Computed values

## dissociation step *SiHN(CH3)2 → *N(CH3)2 + *SiH on the (110) facet of Mo
rev-vdW-DF2 results
remark: this method missed its lab check
activation barrier from the adsorbed reactant: 0.41 eV

## N2O(ads) → N2(ads) + O(ads) on the Ru(0001) surface
RPBE//rev-vdW-DF2 results
activation barrier from the adsorbed reactant: 0.08 eV
energy of the transition state relative to the gas-phase reactant: -0.12 eV

## on Ir(111), the step Ir(cyclo-C(CHCH3)CHCHCHCH)(CO)2(a) → Ir(CO)2(a) + cyclo-C(CHCH3)CHCHCHCH(a)
optB88-vdW//rev-vdW-DF2 results
remark: the same calculation in rev-vdW-DF2 missed its lab check
activation barrier from the adsorbed reactant: 0.65 eV

## NHN(ads) → NH(ads) + N(ads) on the Rh(111) surface
RPBE//rev-vdW-DF2 results
activation barrier from the adsorbed reactant: 1.20 eV

## surface reaction CH2CHCH* → CH2CHC* + H* on the Si-terminated PtSi(011) surface (axes b < a < c)
r2SCAN+rVV10//rev-vdW-DF2 results
remark: the same calculation in rev-vdW-DF2 missed its lab check
activation barrier from the adsorbed reactant: 2.29 eV